According to SevenNet-l3i5 (machine-learned potential), ScGaN2 (P4/mmm) has a cell volume per atom of 10.8 Å³ per atom. At the PET-OMat-S (machine-learned potential) level, ordered In₀.₅Ga₀.₅Sb (P3m1) shows a cell volume per atom of 33.4 Å³ per atom. According to PBEsol, Ta2MoSi6 (C222) has a density of states within about 0.2 eV of the Fermi energy of 0.312 states/eV per atom. At the PBE level, Hf3Co3GeSi2 (P-6) (on the lattice of Ti3Co3GeSi2) shows a density of states within about 0.2 eV of the Fermi energy of 0.578 states/eV per atom. According to PW91, BaSrRu2O6 (Imm2) (remark: doubtful: it includes the strain energy of another functional's geometry) has a formation energy per atom of -1.79 eV/atom. At the r2SCAN level, wurtzite AlSb (P63mc) (remark: doubtful) shows an electron effective mass m* of 0.16 m₀. As measured, AlSb (F-43m) has an electron mass of 0.3 m_e (optical). At the LDA level, Sn2GeSi (P3m1) (+1.5% biaxial strain in the (0001) plane) (remark: without LO-TO splitting) shows an ω_max(Γ) of 342 cm⁻¹. According to MEAM (force field), intermetallic CoNiAl₂ (P2₁) (at 6 gigapascals) has a cell volume per atom of 12.0 Å³ per atom. According to mBJ, the sodium cadmium selenide Na₂CdSe₂ (Ibam) has an electron effective mass m* of 0.32 m₀. According to r2SCAN, tantalum pentoxide (Ta₂O₅) (Pmm2) ((001) plane strained biaxially by -3%) has a longest O–X distance (X = first-shell neighbor) of 2.229 Å and a (001) out-of-plane strain of 2.223 %. At the PBEsol level, ordered Ge₁.₅Si₁.₅N₄ (Pm) ((100) biaxial strain, ε∥ = +1.5%, ε⊥ = 0) shows a calculated band-gap energy of 2.93 eV. According to PBEsol, ordered InP₀.₅As₀.₅ (P4̄m2) ((001) plane strained biaxially by -1.2%) has a lattice constant a of 4.181 Å, a unit-cell parameter c of 6.060 Å, a ρ of 5.260 g cm⁻³, a mean distance to the closest neighbouring atom of 2.567 Å, a shortest As nearest-neighbour distance of 2.611 Å and a longest As–X distance (X = first-shell neighbor) of 2.611 Å.